Simulation summary

According to PW91, a neutral O vacancy (site 1 of 2) in Li2TaNbO6 (space group R3) (40-atom cell) has a theoretical widest DOS gap near the Fermi level E_F of 2.978 eV and a theoretical occupied-unoccupied gap of 0.356 eV. According to PET-MAD-S 1.6+D3(BJ) (machine-learned potential), a sheet of W2Se3Te (space group C2/m) (1 layer) has an E_form of -0.4 eV atom⁻¹. According to GGA-PBEsol, Au substituting for Cd in wurtzite CdS (1 of 18 replaced) has a unit-cell parameter a of 4.108 Å, a unit-cell parameter c of 6.707 Å, a ⟨d_NN⟩ (dopant site, 4-fold coordination) of 2.454 Å and a per-atom volume change ΔV/V_0 of -0.668 %. According to GGA-PBE, a (001) film of Au4Ag (about 7 Å thick ({110} on the underlying cubic axes), with Ni for the outermost Au) has a work function φ of 4.6 eV. According to LAK, a (11-20)-oriented tr6-CaGe2 surface (t_film = 6.0 Å) has a work function φ of 3.5 eV. According to WC, a neutral vacancy on the Sb sublattice (site 1 of 2) in a sheet of GeSb2Te4 (28-atom supercell) (remark: doubtful) has a work function φ of 4.9 eV. At the RPBE level, the (110) surface of B2 PdAl (space group Pm-3m) (6.5 Å film) shows a surface energy σ of 1.1 J/m². At the MACE-MPA-0 (machine-learned potential) level, PaPt3 (space group P63/mmc) (remark: without LO-TO splitting) shows a maximum zone-center phonon frequency (no LO-TO splitting) of 147 cm-1. At the HSE06@PBE level, a neutral Zn interstitial in CdZnS2 (space group P3m1) (36-atom cell) (remark: doubtful) shows a theoretical widest DOS gap near the Fermi level E_F of 1.423 eV. At the MACE-MPA-0 (machine-learned potential) level, Ti2NbCN2 (space group Imm2) shows a volume of 10 Å³ per atom. At the r²SCAN level, a (11-20)-oriented TaVN2 surface (space group P-6m2, #187) (t_film = 4.3 Å) shows a work function φ of 4.1 eV. According to r²SCAN, a (110)-oriented CsCl-type RuAl surface (t_film = 16.8 Å) has a near-Fermi-level density of states (DOS, window half-width ≈ 0.2 eV) of 0.828 states/eV per atom. At the PBE+D3(BJ) level, InGa3TeS3 (space group P3m1, #156) (remark: doubtful: the gap is so narrow that the bands may be inverted) shows an average electron effective mass of 0.14 m0. At the GGA-PBE level, a 2D sheet of Sb4PTe5 (far configuration) (remark: doubtful) shows a work function φ of 5.1 eV. According to GGA-PBEsol, Y substituting for La in LaBi2 (space group Cmce, #64) (1 of 8 replaced) has a unit-cell parameter a of 6.550 Å, a cell parameter along the b axis of 6.418 Å, a unit-cell parameter c of 18.01 Å, a ⟨d_NN⟩ (dopant site, 9-fold coordination) of 3.353 Å and a per-atom volume change ΔV/V_0 of -0.971 %. At the r²SCAN level, the (110) surface plane of roquesite (CuInS2) (t_film = 3.9 Å) shows a CBM depth below vacuum of 3.9 eV. When CuInS2 (chalcopyrite, I-42d) is measured, the electron affinity is 4.04 eV.